Compound  Symmetry  Theory  Result  measured
tellurite (TeO2)  -  DFT-r2SCAN  ΔHf -1.06 eV/atom  formation enthalpy = -325.3 kJ/mol (tellurite, orthorhombic, 298 K)
Co(NH3)(NH2)Cl  P1  r²SCAN+rVV10  mean atomic volume 9.8 Å³/atom  -
RbRu2O4F3  Cm  r²SCAN+rVV10  magnetization M 0.00 μ_B/atom  -
K2Mn3S4  C222  DFT-PBE  crystallographic density Dx 3.02 g/cc; cohesive energy (E_coh) 3.79 eV/atom  K2Mn3S4 (orthorhombic): density = 2.85 g/cm³ (single crystal, pycnometry)
Ba2La2Co4O11  P4/mmm  DFT-r2SCAN  mean atomic volume 12.6 Å³/atom  -
Nowotny–Juza LiZnP  -  DFT-r2SCAN  ΔHf -0.66 eV/atom  -
NaNb3O8  C2/c  DFT-PBEsol  crystallographic density Dx 4.88 g/cc  -
SbNS2F6  C2/m  r²SCAN+D4  crystallographic density Dx 2.98 g/cc; ΔE vs. competing phases 78 meV atom⁻¹  -
TaPd  P4/nmm  DFT-PBE  crystallographic density Dx 14.27 g/cc; ΔE vs. competing phases -17 meV atom⁻¹; cohesive energy (E_coh) 6.29 eV/atom; DOS(EF) 0.55 per eV per atom  -
Rb3LuCl6  R-3c  DFT-PBE  crystallographic density Dx 2.95 g/cc; ΔE vs. competing phases -23 meV atom⁻¹; cohesive energy (E_coh) 3.68 eV/atom  -
La3SbSe3  C2  HSEsol  computed band gap including spin-orbit coupling 0.71 eV; ΔE vs. competing phases -6 meV atom⁻¹  -
Rb2Pt3O8  R-3m  r²SCAN+rVV10  ΔHf -0.90 eV/atom  -